Crystal	Symmetry	Theory	Result
YCu3Te3	R-3	MPB, on r²SCAN with the gap of HSE06	least pitch of two waveguides at 1310 nm 873 nm
K<sub>3</sub>VO<sub>4</sub>(310) surface	Pnma	r²SCAN+U	surface energy 0.4 J/m²